DFT results

VHfSi4 (Amm2), shear strain of +2.25% between the [100] and [010] directions | GGA-PBE | ⟨dNN⟩ 2.507 Å | minimum distance from Si to its nearest neighbors 2.405 Å | maximum first-shell Si–neighbour separation r_max 2.986 Å
Na2AlBC2 (P-6m2) | GGA-PBEsol (remark: doubtful) | ⟨dNN⟩ 2.125 Å | lattice parameter a 3.159 Å | mean distance between the aluminum site and the 3 closest atoms 1.824 Å
PbGa (P63/mmc) | GGA-PBEsol (remark: doubtful) | ⟨dNN⟩ 2.837 Å | lattice parameter a 4.784 Å | c lattice constant 5.236 Å
TiTaC2 (R-3m), lattice fixed to that of WTiC2 | GGA-PBE | ⟨dNN⟩ 2.167 Å | mean distance between the tantalum site and the 6 closest atoms 2.191 Å
SnSi2O6 (C222), uniaxially strained by +2% along [010], zero transverse strain | DFT-LDA | ⟨dNN⟩ 1.639 Å | minimum distance from O to its nearest neighbors 1.601 Å | maximum first-shell O–neighbour separation r_max 1.608 Å
hexagonal Y2O3 (P-3m1), biaxially strained by +1% in the (0001) plane, cell otherwise fixed | GGA-PBE | ⟨dNN⟩ 2.298 Å | minimum distance from Y to its nearest neighbors 2.222 Å | maximum first-shell Y–neighbour separation r_max 2.601 Å
ZnMg3O4 (R3m), biaxially strained by +2% in the (0001) plane, cell otherwise fixed | GGA-PBE | ⟨dNN⟩ 2.159 Å | minimum distance from Zn to its nearest neighbors 2.175 Å | maximum first-shell Zn–neighbour separation r_max 2.185 Å
Zr2Hf2C3N (R-3m), biaxially strained by +2.4% in the (0001) plane, cell otherwise fixed | GGA-PBEsol | ⟨dNN⟩ 2.325 Å | minimum distance from C to its nearest neighbors 2.311 Å | maximum first-shell C–neighbour separation r_max 2.368 Å
SnSi5C6 (Cm), uniaxially strained by +1.5% along [001], zero transverse strain | GGA-PBE | ⟨dNN⟩ 1.916 Å | minimum distance from C to its nearest neighbors 1.843 Å | maximum first-shell C–neighbour separation r_max 2.166 Å
BiAs3SeTe5 (Cm), on the lattice of BiSb3SeTe5 | PBE+D3(BJ) | ⟨dNN⟩ 2.710 Å | mean radius of the first coordination shell around the arsenic site 2.890 Å
PbBr2, isolated sheet | r2SCAN meta-GGA | ⟨dNN⟩ 3.055 Å | vertical distance between the top and bottom atoms 3.332 Å | lattice parameter a 4.435 Å | mean distance between the bromine site and the 3 closest atoms 3.055 Å
SnBa5O6, isolated sheet | GGA-PBE | ⟨dNN⟩ 2.405 Å | vertical distance between the top and bottom atoms 2.373 Å | lattice parameter a 4.778 Å | unit-cell parameter b 12.67 Å | mean distance between the barium site and the 4 closest atoms 2.541 Å
SnS2, isolated sheet, lattice fixed to that of PtS2 | GGA-PBE | ⟨dNN⟩ 2.563 Å | vertical distance between the top and bottom atoms 3.044 Å | mean distance between the tin site and the 6 closest atoms 2.563 Å
B2NP (Cm), uniaxially strained by +2.4% along [001], zero transverse strain | PBE+D3(BJ) | ⟨dNN⟩ 1.622 Å | minimum distance from N to its nearest neighbors 1.516 Å | maximum first-shell N–neighbour separation r_max 1.561 Å
Ruddlesden-Popper ZrBa2O4, uniaxially strained by +3% along [110], zero transverse strain | GGA-PBE | ⟨dNN⟩ 2.287 Å | minimum distance from Zr to its nearest neighbors 2.123 Å | maximum first-shell Zr–neighbour separation r_max 2.144 Å
Pb3S2Se (Immm), uniaxially strained by +1.5% along [100], zero transverse strain | GGA-PBEsol | ⟨dNN⟩ 2.974 Å | minimum distance from Pb to its nearest neighbors 2.966 Å | maximum first-shell Pb–neighbour separation r_max 3.061 Å
MoWO6 (P4mm), biaxially strained by +2.4% in the (001) plane, cell otherwise fixed | GGA-PBE | ⟨dNN⟩ 1.843 Å | minimum distance from Mo to its nearest neighbors 1.716 Å | maximum first-shell Mo–neighbour separation r_max 1.945 Å
NiSi2 (Fm-3m), +2% uniaxial strain along [111], other dimensions held | GGA-PBE | ⟨dNN⟩ 2.367 Å | minimum distance from Si to its nearest neighbors 2.367 Å | maximum first-shell Si–neighbour separation r_max 2.389 Å
ReSSe, isolated sheet | GGA-PBE | ⟨dNN⟩ 2.440 Å | vertical distance between the top and bottom atoms 3.396 Å | lattice parameter a 3.104 Å | unit-cell parameter b 5.869 Å | mean distance between the rhenium site and the 6 closest atoms 2.484 Å
SnCuTi (P63mc), shear strain of +4.5% between the [1-100] and [11-20] directions | GGA-PBEsol | ⟨dNN⟩ 2.593 Å | minimum distance from Sn to its nearest neighbors 2.508 Å | maximum first-shell Sn–neighbour separation r_max 3.216 Å
VTaO5 (P21/m), shear strain of +3.38% between the [010] and [001] directions | GGA-PBE | ⟨dNN⟩ 1.794 Å | minimum distance from O to its nearest neighbors 1.604 Å | maximum first-shell O–neighbour separation r_max 2.016 Å
InGaAlAs3 (P3m1), +1.5% uniaxial strain along [11-20], other dimensions held | GGA-PBE | ⟨dNN⟩ 2.520 Å | minimum distance from Al to its nearest neighbors 2.475 Å | maximum first-shell Al–neighbour separation r_max 2.544 Å
HfSn3O8 (Cm), on the lattice of HfTi3O8 | GGA-PBEsol | ⟨dNN⟩ 1.926 Å | mean radius of the first coordination shell around the tin site 1.984 Å
Al3LaC3 (P63/mmc), biaxially strained by +2.4% in the (0001) plane, cell otherwise fixed | GGA-PBEsol | ⟨dNN⟩ 2.158 Å | minimum distance from C to its nearest neighbors 2.005 Å | maximum first-shell C–neighbour separation r_max 2.163 Å